a-InGaZnO4 (low density, 4.75 g/cc), O atom (bonded to 3 Ga at 1.87 to 1.90 Å), defect-free, quenched sample 6 by LAK on r2SCAN geometries (remark: such values missed their lab check; a learned potential made the glass) → quadrupole coupling C_Q of ¹⁷O 5.34 MHz